Calculated properties

- MoPt2-type VPt2 in Immm, -1.2% biaxial strain in the (100) plane: DFT-r2SCAN density of states within about 0.2 eV of the Fermi level 0.660 states/eV per atom, mean Fermi velocity 4.754 10⁵ m/s, energy relative to the unstrained cell 7.131 meV/atom, mean in-plane stress, positive in tension -6.517 GPa
- WTa2CN2 in Amm2, -1.5% uniaxial strain along [010]: DFT-PBE density of states within about 0.2 eV of the Fermi level 0.138 states/eV per atom, energy relative to the unstrained cell 3.594 meV/atom, uniaxial stress, positive in tension -6.615 GPa
- W2AlN3 in Immm, at 4 GPa: DFT-PBEsol density of states within about 0.2 eV of the Fermi level 0.254 states/eV per atom
- Al5Mo3 in P4/mmm: DFT (LDA) density of states within about 0.2 eV of the Fermi level 0.662 states/eV per atom
- Co2Pd4Si3 in Amm2, no spin: DFT-PBE density of states within about 0.2 eV of the Fermi level 0.683 states/eV per atom, energy relative to the ferromagnetic start 11.20 meV per Co atom
- CdZnO2 in P4/mmm, +3.6% biaxial strain in the (100) plane, other dimensions held: DFT-r2SCAN density of states within about 0.2 eV of the Fermi level 0.077 states/eV per atom, energy relative to the unstrained cell 31.73 meV/atom, mean in-plane stress, positive in tension 11.25 GPa
- CuInO in Cmme, at 6 GPa: DFT-PBE density of states within about 0.2 eV of the Fermi level 0.138 states/eV per atom
- L12 Fe3Pt: DFT-PBE density of states within about 0.2 eV of the Fermi level 1.074 states/eV per atom, spin polarisation near the Fermi level -62.77 %, largest spin moment on one atom 2.731 μB [experiment: ordered moment = 2.7 μB (ordered fcc, for Fe)]
- NbWSi4 in P4/mmm: DFT-PBE density of states within about 0.2 eV of the Fermi level 0.237 states/eV per atom
- Hg3Au in Pm-3m: DFT-PBE density of states within about 0.2 eV of the Fermi level 0.381 states/eV per atom
- MoCSi in I4mm, +3% biaxial strain in the (001) plane: DFT-PBEsol density of states within about 0.2 eV of the Fermi level 0.447 states/eV per atom, mean Fermi velocity 4.056 10⁵ m/s, energy relative to the unstrained cell 23.45 meV/atom, mean in-plane stress, positive in tension 10.34 GPa
- purple gold (Al2Au), at 20 GPa: DFT-r2SCAN density of states within about 0.2 eV of the Fermi level 0.271 states/eV per atom, mean Fermi velocity 11.41 10⁵ m/s